Simulation summary

When the WOF4 adsorbate on a tetragonal WSi2(112) slab with Si termination and a pre-existing Cl adlayer of 6.4 atoms nm⁻² (1.24 nm² surface supercell) is calculated with optB88-vdW//rev-vdW-DF2 (remark: the same calculation in rev-vdW-DF2 missed its lab check on clean surfaces; the surface itself rearranges; the layer has a lower arrangement that the search missed; may include a further rebuilding of the surface), the adsorption energy E_ads (negative = bound) is -0.65 eV. When Ru(acac)3 adsorbed on Ru(10-15) precovered with 5.9 Al per nm² (1.69 nm² cell, acac: acetylacetonate) is calculated with RPBE//rev-vdW-DF2 (remark: the same calculation in rev-vdW-DF2 missed its lab check on clean surfaces), the adsorption energy E_ads (negative = bound) is 0.31 eV. When ZnEt2 adsorbed on AlN(0001), with OH on three in four of the top Al atoms and H2O on the rest (adsorbed as the whole molecule, 1.00 per square nanometre) is calculated with HSE06-D3//r2SCAN+rVV10 (remark: not checked against measurements; the slab has an unscreened polarization field; the surface is metastable, as it has a lower form), the adsorption energy (negative if bound) is -0.79 eV. We ran rev-vdW-DF2 on MoCp(CO)2(NO) adsorbed on Mo(321) precovered with 6.6 CO per nm² (1.67 nm² surface supercell) (remark: this method missed its lab check on clean surfaces) and found that its adsorption energy E_ads (negative = bound) is -4.99 eV. We ran r2SCAN+rVV10//rev-vdW-DF2 on TiCpCl3 adsorbed on Si-terminated C54-TiSi2(111) precovered with 17.6 Ti per nm² (1.36 nm² surface supercell) (remark: the same calculation in rev-vdW-DF2 missed its lab check on clean surfaces; the program warned about an electronic state; an adsorbed state may be short-lived; it may split as it lands) and found that its adsorption energy E_ads (negative = bound) is -4.67 eV. We ran rev-vdW-DF2 on Al(CH3)2Cl on Al-terminated Al3Ta(110) with 8.6 preadsorbed CH3O per nm² (1.4 nm² surface supercell) (remark: this method missed its lab check on clean surfaces; an adsorbed state may be short-lived; the layer has a lower arrangement that the search missed) and found that its adsorption energy E_ads (negative = bound) is -0.48 eV. When Hf(NMe2)4 adsorbed on Ge(111), with one H on each top Ge atom (coverage 0.80 per nm², intact) is calculated with RPBE-D3//r2SCAN+rVV10 (remark: not checked against measurements), the adsorption energy (negative if bound) is -0.60 eV. When CpZr(NMe2)3 adsorbed on clean Pd(111) (adsorbed as the whole molecule, 0.95 per square nanometre) is calculated with vdW-DF2 (remark: the same calculation in r2SCAN+rVV10 missed its lab check; may include a relaxation of the slab itself), the adsorption energy (negative if bound) is -1.49 eV. When adsorbed N2H4 on Rh(111) (cyclopentadienyl precoverage 1.9 nm⁻²) (1.57 nm² surface supercell) is calculated with optB88-vdW//rev-vdW-DF2 (remark: the same calculation in rev-vdW-DF2 missed its lab check on clean surfaces), the adsorption energy E_ads (negative = bound) is -1.23 eV. When NO adsorption on fluorinated bixbyite In2O3(111), bridging F coverage 3.4 nm⁻² (adsorbed as the whole molecule, 0.56 per square nanometre) is calculated with r2SCAN+rVV10 (remark: not checked against measurements; a self-trapped state could be lower; the gap nearly closes, so it's sensitive to the cell and method; a bond of the surface opens), the adsorption energy (negative if bound) is -0.39 eV. We ran rev-vdW-DF2//r2SCAN+rVV10 on AlEt3 adsorbed on bare In0.5Ga0.5As(110) (adsorbed as the whole molecule, 0.69 per square nanometre) (remark: the same calculation in r2SCAN+rVV10 missed its lab check; the alloy is an ordered stand-in; counts from the monomer, though the vapour can be largely dimers) and found that its adsorption energy (negative if bound) is -1.24 eV. We ran optB88-vdW//rev-vdW-DF2 on CoCp(CO)2 adsorbed on Si-terminated CoSi2(111) precovered with 6.1 I per nm² (1.49 nm² surface supercell) (remark: the same calculation in rev-vdW-DF2 missed its lab check on clean surfaces; the search may have missed a lower arrangement of the layer) and found that its adsorption energy E_ads (negative = bound) is -0.68 eV. We ran rev-vdW-DF2//r2SCAN+rVV10 on SiMe2(NMe2)2 adsorbed on α-cristobalite SiO2(101) with 4.9 F per nm² (adsorbed as the whole molecule, 0.61 per square nanometre) (remark: not checked against measurements) and found that its adsorption energy (negative if bound) is -0.46 eV. We ran HSE06-D3//r2SCAN+rVV10 on AsH3 on clean monoclinic HfO2(001) (adsorbed as the whole molecule, 0.95 per square nanometre) (remark: not checked against measurements; the surface is metastable, as it has a lower form) and found that its adsorption energy (negative if bound) is -0.92 eV. When AlI3* on Al/Ir-terminated IrAl(110) precovered with 9.8 F*/nm² (1.02 nm² surface supercell) is calculated with optB88-vdW//rev-vdW-DF2 (remark: the same calculation in rev-vdW-DF2 missed its lab check on clean surfaces; the surface itself rearranges; the layer rearranges into a higher form than its reference, and a lower one may exist; an adsorbate has partly split; it may split as it lands; a ligand has nearly left the adsorbed molecule; the layer has a lower arrangement that the search missed; the search may have missed a lower arrangement of the layer; may include a further rebuilding of the surface), the adsorption energy E_ads (negative = bound) is -3.28 eV. When Si3H8 adsorbed on Si-terminated NiSi2(111) precovered with 5.2 CH2CHCH2 per nm² (1.15 nm² cell) is calculated with rev-vdW-DF2 (remark: this method missed its lab check on clean surfaces; the surface itself rearranges; the layer has a lower arrangement that the search missed; the search may have missed a lower arrangement of the layer), the adsorption energy E_ads (negative = bound) is -0.51 eV and the adsorption energy difference from the bare surface (positive if weaker) is 0.02 eV.